Calculations on the reaction Hf-O + NH3 → Hf-NH2 + H-O of one molecule with one Hf-O bond in vitreous Hf2Si2O5N2 (at one 2.03 Å bond picked as typical, with the attacked Hf bonded to 5 O and 1 N, and the leaving O to 1 Si and 2 Hf at angles of 84° and 131° to the bond, in the product) with r2SCAN+rVV10 (remark: a learned potential made the glass; other bonds change too; the attacked bond doesn't fully break) yield a Hf(attacked)–O(leaving) distance of 2.17 Å, a Hf···N separation of the attacked centre and the guest molecule's N of 2.37 Å, a separation of the migrating hydrogen from the molecule-derived nitrogen of 3.70 Å and a leaving O–transferred H separation of 1.01 Å.